clean (100) surface of copper, surface Cu atom (bonded to 8 Cu, and to C and Ru of the adsorbate; 0.1 Å above the adsorbate-free surface's top heavy atom) beside intact adsorbed Ru(EtCp)2, coverage 0.99 × 10¹⁴ cm⁻² / RPBE ΔSCF on r2SCAN+rVV10 geometries (remark: its lab check passed, but had no case like this; partly dissociated, with a bond stretched by over 18%) / core-level Cu 2p3/2 binding energy (from the Fermi level, calibrated to one measured line): 932.82 eV / core-level Cu 2p3/2 binding-energy shift (relative to the substrate's own line): 0.01 eV